DFT-LDA gives Ti4CN3 (Pmmm) (-1% isotropic strain within the (010) plane) a longest C–X distance (X = first-shell neighbor) of 2.104 Å and an out-of-plane strain ε⊥ for the (010) orientation of 0.496 %.